DFT results

crystal	space group	system	functional	cleavage energy E_cl [J m⁻²]
AuInTe2	Pccm	sheet, 4 layers	PBEsol+D4	0.5